DFT results

Q: What does rev-vdW-DF2 give for a single W vacancy in suspended monolayer 2H-WSe$_2$ subjected to 4% equibiaxial tension (remark: not checked against measurements)?
A: The formation energy when neutral (from bcc W) is 4.49 eV, the formation energy when neutral (W-rich) is 4.49 eV and the formation energy when neutral (Se-rich) is 3.13 eV.

Q: What does PBE0-D3(BJ) give for the gas-phase reaction Zr(iBu)(NMe2)3 → ZrH(NMe2)3 + Me2C=CH2 (remark: not checked against measurements)?
A: The activation enthalpy at 298 K (one step) is 119.1 kJ/mol and the activation entropy at 298 K and 1 bar (one step) is -9 J/(mol K).

Q: What does DD-PBE0 give for an interstitial H$_2$ molecule in a-InZnO with In:Zn = 1:2 (average over void-adjacent sites, E$_F$ = E$_C$, referenced to gas-phase H$_2$) (remark: a learned potential made the glass; not checked against measurements)?
A: The formation energy (charge 0, where H2 stays whole) is 0.37 eV.

Task: estimate the CCSD(T)//ωB97X-D3(BJ) result for the electron-attachment-induced cleavage of vapor-phase GaOI into neutral GaO and the atomic iodine anion (remark: not checked against measurements).
Answer: thermochemical threshold energy at 0 K -0.37 eV

Q: What does r²SCAN+rVV10 give for one Cd atom on free-standing pristine monolayer 1H-MoTe2 (where it lands, in a periodic sheet of 63 atoms)?
A: The highest filled level relative to the vacuum (on the atom's side) is -5.11 eV and the lowest empty level relative to the vacuum (on the atom's side) is -3.93 eV.

Task: estimate the HSE06 on r²SCAN geometries result for an O atom (bonded to 4 In at 2.09 to 2.48 Å) in amorphous In-Ga oxide (In:Ga = 3:1) (defect-free, quenched sample 4) (remark: such values missed their lab check; a learned potential made the glass).
Answer: quadrupole coupling C_Q of ¹⁷O 3.65 MHz

Q: What does PBEsol + dilute-defect thermodynamics with r²SCAN vibrations give for antisite Si on the Ru sublattice in Ru1 Si1 (space group Pm$\bar{3}$m, no. 221) (remark: not checked against measurements)?
A: The log10 of the equilibrium concentration per lattice site at 400 °C (stoichiometric crystal) is -19.8, the log10 of the equilibrium concentration per lattice site at 400 °C (0.2 at.% excess Ru) is -26.3 and the log10 of the equilibrium concentration per lattice site at 400 °C (0.2 at.% excess Si) is -13.3.

Q: What does HISS give for an O vacancy near the interface of HfO2 on Si(001) (6.6 Å into the amorphous HfO2 from interface 2, the lower (001) face of Si against HfO2, at a site bonded to 3 Hf, Fermi level at the VBM of Si, against O2 molecules) (remark: one site in one model; not checked against measurements)?
A: The formation energy (charge +1) is 5.25 eV and the formation energy (charge 0) is 6.57 eV.

Task: estimate the PBEsol on HSE06 geometries result for C on O's site in monoclinic HfO2 (space group P21/c) (charge -1, spin 1/2, on the O site with 4 Hf at a mean 2.20 Å, about C1 symmetry, nucleus: C with 4 Hf at 2.15 to 2.27 Å, part of the defect and with the most spin) (remark: this charge is never the stable one).
Answer: isotropic ¹³C hyperfine coupling a 29.2 MHz, axial ¹³C hyperfine coupling b (A∥ = a + 2b) 53.3 MHz and net spin on the atom (in its Voronoi cell) 0.639 electrons

Task: estimate the optB88-vdW//rev-vdW-DF2 result for cyclo[CH(O)CHCHCHCHCH] adsorbed on Mo(110) (remark: the same calculation in rev-vdW-DF2 missed its lab check).
Answer: formation energy (against H2O(g), CH4(g) and H2(g)) 3.95 eV

Task: estimate the r²SCAN with HSE06 band edges result for Zr-site Ge in O2 Zr1 (space group Pca2$_1$, no. 29).
Answer: zero phonon line (hole capture at charge -2) 3.55 eV, relaxation energy (hole capture at charge -2) 1.21 eV, mean phonon energy (hole capture at charge -2) 59 meV, lower bound on the Huang Rhys factor (hole capture at charge -2) 20.5, classical barrier to nonradiative capture (hole capture at charge -2) 1.13 eV and emission width at 300 K (hole capture at charge -2) 0.70 eV

Task: estimate the RPBE ΔSCF on r²SCAN+rVV10 geometries result for an In atom (in CH3In; bonded to C, and to 3 Cu of the surface) of reacted InMe3 (split into CH3In (on Cu) and 2 × CH3 (on Cu)) on clean Cu(111) (surface coverage 1.14 nm⁻²) (remark: its lab check passed, but had no case like this; its calibration, in a metal, may not carry over; other products may be lower).
Answer: core-level In 3d5/2 binding energy (from the Fermi level, calibrated to one measured line) 444.12 eV

Q: What does GGA-PBEsol give for the 1/2⟨110⟩ dislocation with an angle of 60° between its Burgers vector and line direction in Ag (space group Fm$\bar{3}$m, no. 225) (dislocation with b = 1/2⟨110⟩ lying along ⟨110⟩ in the (111) slip plane, periodic dipole model, 25 Å between cores) (remark: not checked against measurements)?
A: The line energy (core and elastic parts) is 0.421 eV/Å, the prelogarithmic elastic factor is 0.207 eV/Å and the excess volume per unit length is 3.1 Å³/Å.

Task: estimate the HSE06+rVV10 on r²SCAN+rVV10 geometries result for single Au atom on freestanding pristine monolayer 1T-PtS$_2$ (remark: the same calculation in r2SCAN+rVV10 missed its lab check).
Answer: binding energy (at its deepest site, against the free atom, positive if bound) 1.15 eV and energy relative to the free atom (at the transition state for passing through) 1.81 eV

Task: estimate the scalar-relativistic Hartree-Fock result for a single gas-phase pair of neutral Ba and W atoms (lowest state found, E(AB) − E(A) − E(B)) (remark: not checked against measurements; lacks spin-orbit coupling, which matters here).
Answer: interaction energy (2 Å apart) 7.133 eV, interaction energy (2.2 Å apart) 4.036 eV, interaction energy (2.4 Å apart) 2.414 eV and interaction energy (2.6 Å apart) 1.240 eV

Q: What does optB88-vdW//rev-vdW-DF2 give for the elementary step CH$_3$* → CH$_2$* + H* on the Ni-terminated (100) surface of δ-Ni$_2$Si (axes b < a < c) (remark: the same calculation in rev-vdW-DF2 missed its lab check; the saddle has no imaginary mode on a rigid slab)?
A: The activation barrier from the adsorbed reactant is 0.74 eV.

Task: estimate the r²SCAN-D4//ωB97X-D3(BJ) result for the gas-phase ion-pair formation e⁻ + SiF3(acac) → SiF3⁻ + acac⁺ (rearranged) + e⁻ (acac: acetylacetonato) (remark: not checked against measurements).
Answer: thermochemical threshold energy at 0 K 10.86 eV

Task: estimate the DD-PBE0 result for H_O in low-density a-InGaZnO$_4$ (5.53 g/cm³) (remark: a learned potential made the glass; not checked against measurements; some of its traps are shallow in r2SCAN, and may ionise in a larger cell).
Answer: standard deviation over sites of the transition level (+1/-1) 0.29 eV and standard deviation over sites of the transition level (+1/-1, after any downhill hop at each charge) 0.26 eV

Task: estimate the HSE06-D3(BJ)//r²SCAN+rVV10 result for the reaction O-H* + (O)2ZrCl2* → (O)3ZrCl* + HCl (later ligand exchange; following O-H* + ZrCl4 → O-ZrCl3* + HCl and then O-H* + O-ZrCl3* → (O)2ZrCl2* + HCl; the grafted Zr is bonded to two O and one OH of the surface) on OH-terminated amorphous SiO$_2$ (4.1 OH/nm²) (surface cell area 1.45 nm²) (remark: not checked against measurements; one patch of a glass that a learned potential made).
Answer: reaction energy (to the separated products) 1.29 eV, reaction energy (to the adsorbed products, before desorption) 0.73 eV and desorption energy of the gaseous product 0.56 eV

Q: What does r²SCAN-D4//PBE0-D3(BJ) give for the gas-phase reaction SiH3(NiPr2) → SiH2 + HNiPr2 (remark: not checked against measurements; the saddle lies below the separated products)?
A: The activation enthalpy at 298 K (one step) is 252.7 kJ/mol.

Task: estimate the r²SCAN with HSE06 band edges result for interstitial Si in B4C (space group Cm) (in the growth that favours it most, with chemical potentials relative to the elements of -0.08 eV for Si) (remark: a lower state may be missing; not checked against measurements).
Answer: formation energy with Fermi level at valence band top (charge +1) 5.64 eV and formation energy with Fermi level at valence band top (charge -1) 8.43 eV

Task: estimate the binary-encounter-Bethe (BEB) theory on Hartree-Fock orbitals with an ωB97M-V threshold result for gaseous ZrBr3 (name: zirconium tribromide) (remark: not checked against measurements; Hartree-Fock's electronic state may differ from DFT's).
Answer: electron-impact ionization rate coefficient (Maxwellian electrons, kT = 2 eV) 5.4e-16 m³/s, electron-impact ionization rate coefficient (Maxwellian electrons, kT = 3 eV) 4.2e-15 m³/s, electron-impact ionization rate coefficient (Maxwellian electrons, kT = 5 eV) 2.6e-14 m³/s and electron-impact ionization rate coefficient (Maxwellian electrons, kT = 10 eV) 1.3e-13 m³/s

Task: estimate the r2SCAN meta-GGA result for the Σ13 (510)[001] symmetric tilt grain boundary in diamond-cubic C (remark: from thin grains and few k-points, so it can be tenths of an eV off; a lower structure may exist).
Answer: highest occupied level relative to the bulk valence band maximum -0.50 eV and lowest empty level relative to the bulk conduction band minimum -0.85 eV

Q: What does HSE06 hybrid DFT give for amorphous Ga2O3 (remark: a learned potential made the glass; this method's gaps are too narrow, to judge by measurements; larger cells give narrower gaps)?
A: The calculated gap with tail states is 3.57 eV.

Task: estimate the r²SCAN with HSE06 band edges result for the Zn interstitial in B-Nb$_2$O$_5$ (space group C2/c, no. 15) (with Δμ_Zn = 0 eV relative to the elemental phase) (remark: a lower state may be missing; not checked against measurements).
Answer: formation energy with Fermi level at valence band top (charge +2) -6.47 eV and formation energy with Fermi level in mid gap -2.41 eV

Q: What does rev-vdW-DF2 give for one substitutional hafnium atom on the molybdenum sublattice 1.2 Å below the hexagonal MoSi$_2$(10$\bar{1}$1) surface terminated by silicon?
A: The height of Hf above the clean surface's top atoms is -0.91 Å, the displacement of Hf from the lattice site is 0.30 Å, the distance from Hf to the nearest Si is 2.64 Å, the Bader charge of Hf is 1.29 e and the largest displacement of a host atom is 0.23 Å.

Q: What does r2SCAN meta-GGA give for an In atom (bonded to 6 O; 2.46 Å from the defect) at interstitial H (charge -1; as a hydroxyl; nearest metals In at 2.3 Å, Zn at 2.4 Å, In at 2.5 Å, Zn at 2.5 Å and In at 2.7 Å) in amorphous mixed oxide of indium, gallium and zinc in the atomic proportions 4:1:1 (remark: such values missed their lab check, which had only other elements; a learned potential made the glass; it may ionize in a larger cell; metals trap two of the electrons, and in HSE06 such forms are almost never as stable as charge +1)?
A: The quadrupole coupling C_Q of ¹¹⁵In is 262 MHz and the field-gradient asymmetry η is 0.45.

Q: What does RPBE on PBEsol geometries give for Sn_Al at the 60° 1/2⟨110⟩ dislocation in Al (space group Fm$\bar{3}$m, no. 225) (slip vector 1/2⟨110⟩ on (111), line sense along ⟨110⟩, one defect per 8.5 Å of dislocation length) (remark: the same calculation in r2SCAN missed its lab check)?
A: The binding energy to the dislocation (positive if they attract) is 0.42 eV.

Q: What does transition-state theory on ωB97M(2)//PBE0-D3(BJ) give for the gas-phase reaction W(NEtMe)5 → W(NHMe)(NEtMe)4 + C2H4 (remark: not checked against measurements)?
A: The log10 of the high-pressure rate constant in s⁻¹ (200 °C) is -13.3, the log10 of the high-pressure rate constant in s⁻¹ (300 °C) is -8.6 and the log10 of the high-pressure rate constant in s⁻¹ (400 °C) is -5.4.

Q: What does HSE06 hybrid DFT give for $\mathrm{As_{i}}$ diffusion in rutile SnO$_2$ (space group P4$_2$/mnm, no. 136) (path: the lowest for long-range travel, charge +3) (remark: depends on the cell's size; a rival form or path lies close; not checked against measurements)?
A: The lowest principal value of the saddle's elastic dipole less the ground state's orientation average (positive if it expands the crystal) is -18.8 eV, the middle principal value of the saddle's elastic dipole less the ground state's orientation average (positive if it expands the crystal) is 7.0 eV and the highest principal value of the saddle's elastic dipole less the ground state's orientation average (positive if it expands the crystal) is 19.1 eV.

Q: What does B2GP-PLYP-D3(BJ)//ωB97X-D3(BJ) give for the gas-phase dissociative ionization e⁻ + Ir(EtCp)(CO) → Ir(CO)⁺ + EtCp + 2 e⁻ (remark: not checked against measurements; a ground state's spin is unsure)?
A: The thermochemical threshold energy at 0 K is 12.08 eV.

Task: estimate the LAK result for Ir5Sn7 (space group I4mm) (r2SCAN structure).
Answer: product ρλ of resistivity and mean free path (constant mean free path, along a) 27.9 ×10⁻¹⁶ Ω m², product ρλ of resistivity and mean free path (constant mean free path, along c) 55.4 ×10⁻¹⁶ Ω m² and product ρλ of resistivity and mean free path (constant mean free path, from the conductivity's mean over directions) 33.4 ×10⁻¹⁶ Ω m²